Calculated properties

CaMnGeO4 (Pnma) | r2SCAN+U, by a search for non-collinear orders | net moment with spins free to turn: 0.00 μB per formula unit
AgCr3O8 (C2/m, No. 12) | r2SCAN+U, by a search for non-collinear orders | net moment with spins free to turn: 0.00 μB per formula unit